First-principles data

Calculations on Bi2O2Se (I4/mmm) with PBE yield a net moment of 0.00 μB per atom.

With r²SCAN+rVV10, we obtain for CaBiBrCl (R-3m, No. 166) a density of 4.62 g/cm³, an energy above competing phases of 50 meV/atom and a cohesive energy of 3.75 eV/atom.

With r²SCAN linear response, Monte Carlo, we obtain for CoIr2S4 (Fd-3m) a Néel temperature by linear response of 191 K.

With r²SCAN, we obtain for Sr2CoMnO5 (Cm, No. 8) a net moment of 0.00 μB per atom.

With r²SCAN0, we obtain for rock-salt sodium bromide a net moment of 0.00 μB per atom.

Calculations on ordered MnSe0.5S0.5 (Pmc21, No. 26) with HSE06 yield a calculated band gap of 3.55 eV.

Calculations on Cs3NbSn5 (Cmcm, No. 63) with r²SCAN yield a density of 4.83 g/cm³, an energy above competing phases of 114 meV/atom, a cohesive energy of 2.97 eV/atom and a states at Fermi level of 0.34 per eV per atom.

With PBE, we obtain for KCuZnTe2 (I-4m2, No. 119) a calculated least direct gap of 0.87 eV.